First-principles data

[r2SCAN meta-GGA] CaLa2CrO6 (R-3), Al substituting for Cr, 1 in 4: spin polarization around the Fermi energy = 99.72 %, net spin magnetisation per cell = 5 μ_B, largest single-site spin moment (m_max) = 1.524 μ_B
[r2SCAN meta-GGA] monoclinic O₈Ti₄V (C2/m), neutral Ti vacancy (site 3 of 3), simulation box of 26 atoms (remark: doubtful): spin polarization around the Fermi energy = -21.39 %, net spin magnetisation per cell = 1.073 μ_B
[HISS] Mg4Sc3Ag (P4/mmm), Ti substituting for Sc (14-fold site), 1 in 12: spin polarization around the Fermi energy = 5.21 %, net spin magnetisation per cell = 1.993 μ_B, largest single-site spin moment (m_max) = 2.010 μ_B
[AM05] rhombohedral Al₄Co₂Ni (R3m), (112̄0)-oriented surface, film thickness 4.1 Å (remark: doubtful): spin polarization around the Fermi energy = -33.30 %
[HSE06 hybrid DFT] tetragonal NbSi₂TiY₂ (P4̄m2), neutral Ti-on-Nb antisite, simulation box of 24 atoms (remark: doubtful: the cells may be in different spin or electronic states, so their differences needn't come from the stated change): spin polarization around the Fermi energy = 35.54 %, net spin magnetisation per cell = 4.777 μ_B
[vdW-DF2] hexagonal CuNiSb₂Sr₂ (P6̄m2), Ni-site Co, 1/4 substitution: spin polarization around the Fermi energy = -22.13 %, net spin magnetisation per cell = 1.732 μ_B, largest single-site spin moment (m_max) = 1.416 μ_B
[DFT-LDA] tetragonal FeZn₂ (I4/mmm), (110)-oriented surface, film thickness 5.5 Å (remark: doubtful): spin polarization around the Fermi energy = -55.59 %
[GGA-PBEsol] tetragonal CaMn₄Si₄Zr (P4/mmm), Si-site Ga (site 2 of 2), 1/16 substitution (remark: doubtful: the average over energy may be far from the value at the Fermi level itself, and can even change the other way): spin polarization around the Fermi energy = 2.50 %